CF on p(2×2)-O/Ru(0001), 0.25 ML O in hcp hollows, adsorbed as the whole molecule, 0.99 per square nanometre / r2SCAN+rVV10 (remark: at best metastable, as a reacted form is lower in r2SCAN+rVV10) / slab deformation energy: 0.27 eV / distortion energy of the adsorbate, E_dist,ads: 0.04 eV / interaction term of the adsorption energy, with adsorbate and surface in their deformed geometries: -5.28 eV / non-local van der Waals contribution to the adsorption energy: -0.20 eV / ΔZPE_ads: 0.10 eV / maximum adsorbate vibrational wavenumber (harmonic approximation): 1183 cm⁻¹
CH2C adsorbed on Co(0001) / optB88-vdW//rev-vdW-DF2 (remark: the same calculation in rev-vdW-DF2 missed its lab check) / formation energy (reference species: CH₄(g), H₂(g)): 2.05 eV
single Kr atom on freestanding graphene with one O-substituted nanopore (six-carbon ring removed, all 6 rim C atoms replaced) / r2SCAN+rVV10 (remark: r2SCAN+rVV10 missed its lab check on the few such cases measured) / transition-state energy ETS for crossing the membrane, relative to the free gas: 0.68 eV / physisorption energy (negative if bound): -0.148 eV / through-plane migration barrier (physisorbed state → TS): 0.83 eV
[Zr(C₁₀H₁₂N₂O₈)(H₂O)₂] in aqueous solution, dodecahedral, singlet, ligand bound by 2 amine N and 4 carboxyl O; ligand, in any protonation state: ethylenediaminetetraacetate / ωB97M-V/SMD//B3LYP-D4 with no outer waters / HOMO energy: -10.401 eV / E_LUMO (possibly a diffuse state): 0.647 eV / continuum solvation energy: -232.7 kJ mol⁻¹ / dipole moment: 2.85 D
gas-phase dissociative ionization e⁻ + Hdmamp → (CH3)2NCH2C(CH3)2⁺ (rearranged) + OH + 2 e⁻, parent molecule: 1-dimethylamino-2-methyl-2-propanol / ωB97M-V//ωB97X-D3(BJ) / thermochemical onset at 0 K: 9.45 eV
anatase TiO₂ supercell of 16 formula units with 2 Ti replaced by Y and 1 O vacancy, most stable configuration found, fully relaxed cell, P1 symmetry, ideal anatase axes with a ≤ b / r2SCAN+rVV10 (remark: not checked against measurements; the anatase cell is probably only metastable) / cell parameter a: 3.807 Å / lattice parameter b: 3.808 Å / c lattice parameter: 9.915 Å / V/Z: 35.94 Å3 / maximum absolute deviation of the lattice angles α, β, γ from 90°: 0.2 degrees
the reaction Mo(N(CH3)2)4* → Mo(N(CH3)2)3* + N(CH3)2* on Mo(111) / r2SCAN+rVV10//rev-vdW-DF2 (remark: the same calculation in rev-vdW-DF2 missed its lab check) / activation energy from the adsorbed reactant: 0.02 eV / transition-state energy relative to the gas-phase reactant: -3.98 eV
HF₂⁻ attack in water that opens the SiF₂O(SiH₂O) ring (a cluster mimicking strained SiO₂) at the Si–O bond of SiF₂-O, 3 extra explicit H2O, [etchant] = 1 M, associative pathway / ωB97M-V/SMD//B3LYP-D4 (remark: this method missed its lab check; the change with temperature is unreliable) / largest free energy barrier at 80 °C measured from the reactants or any preceding minimum: 37.6 kJ mol⁻¹ / per-bond log10 TST rate (rate in s⁻¹) for 1 M etchant at T = 80 °C: 7.3
non-crystalline In₂O₃, O atom (bonded to 4 In; 3.50 Å from the defect) at interstitial H (charge +1; as a hydroxyl; nearest metals In at 2.6 Å, In at 2.7 Å, In at 2.8 Å, In at 2.9 Å and In at 3.1 Å) / DFT (r2SCAN) (remark: not checked against measurements; a learned potential made the glass; without the cell's charged background, about 0.2 eV higher per unit of positive charge; with the core hole its sign may differ) / initial-state chemical shift of the O 1s binding energy from its mean in the defect-free film: -0.02 eV / initial-state oxygen 1s core-electron binding energy minus that of the same atom without the defect: 0.07 eV
SiHI₃ adspecies on the Si termination of Mo₃Si(110) / detailed balance with unit sticking on r2SCAN+rVV10//rev-vdW-DF2 (remark: the same calculation in rev-vdW-DF2 missed its lab check on binding energies) / lg(k_des/s⁻¹) at T = 200 °C: -5.7 / lg(k_des/s⁻¹) at T = 300 °C: -1.8 / lg(k_des/s⁻¹) at T = 400 °C: 1.0
Y/Ta-codoped ZrO₂ in the antipolar Pbca phase, 12.5 cation% Y and 12.5 cation% Ta, zero stress, one Zr₂₄Y₄Ta₄O₆₄ special quasirandom structure (SQS) / DFT-LDA (remark: not checked against measurements) / total energy relative to the ferroelectric orthorhombic phase (Pca21): -12.3 meV per formula unit
cation-codoped polar orthorhombic ZrO₂ containing In (12.5% of cation sites) and Nb (12.5% of cation sites), zero external stress, single Zr₂₄In₄Nb₄O₆₄ SQS cell, concerted ferroelectric switching by O migration across the cation layers via Pbcm / r2SCAN+rVV10 / cell volume per cation at the saddle point: 32.98 Å3 / theoretical bandgap energy (at the transition state): 3.59 eV